compound & symmetry & theory & cell volume per atom [Å³ per atom] \\
\hline
K$_{2}$CuTlF$_{6}$ & Fm$\bar{3}$m, #225 & r2SCAN meta-GGA & 16 \\